Computed values

Crystal  System  Method  Remark  Result
H interstitial near the Al<sub>2</sub>O<sub>3</sub>/In<sub>0.5</sub>Ga<sub>0.5</sub>As(110) interface  0.1 Å into the amorphous Al2O3 from interface 2, the lower (110) face of In0.5Ga0.5As against Al2O3, bonded to 1 As at charge +1, bonded to 1 As at charge -1  hybrid DFT (HSE06)  one site in one model; not converged with the cell's size; this method missed its lab check  E<sub>t</sub> − E<sub>v</sub> (+1/-1), In<sub>0.5</sub>Ga<sub>0.5</sub>As 0.38 eV; E<sub>c</sub> − E(+1/-1), In<sub>0.5</sub>Ga<sub>0.5</sub>As 0.14 eV; E(+1/-1) − E<sub>V</sub>, with E<sub>V</sub> of amorphous Al<sub>2</sub>O<sub>3</sub> 3.66 eV; thermodynamic transition level (+1/-1), energy below the conduction band minimum of amorphous Al<sub>2</sub>O<sub>3</sub> 1.78 eV
In vacancy near the heterointerface of In<sub>0.5</sub>Ga<sub>0.5</sub>As grown pseudomorphically on InP(001)  2.2 Å deep in In<sub>0.5</sub>Ga<sub>0.5</sub>As, measured from interface 1, 4-fold coordinated by As  HISS  one site in one model; a metastable level in HSE06; a nearby site is lower; a lower state of another sort isn't counted; the same calculation in HSE06 missed its lab check  E<sub>t</sub> − E<sub>v</sub> (-2/-3), In<sub>0.5</sub>Ga<sub>0.5</sub>As 0.69 eV